DFT results

Within PBEsol, Ta20Si13 (C2/c, monoclinic) is found to have a net magnetic moment of 0.0 μB per atom.